* M-yttrium orthotantalate(0 1 0) surface in C2/c, no. 15, t_film = 5.5 Å: PBE surface formation energy 1.23 J m⁻²
* GeSi4C(0 1 0) surface in Imm2, no. 44, t_film = 5.4 Å: PBEsol surface formation energy 1.24 J m⁻²